Computed values

r²SCAN run on Sc₃Co₂Pd (P4/mmm, #123) finished: log moment slope with log volume = 1.66, hydrostatic bulk modulus = 108 GPa
r²SCAN run on Ca5Si2As (I4/mcm) finished: log moment slope with log volume = -0.22, hydrostatic bulk modulus = 44.2 GPa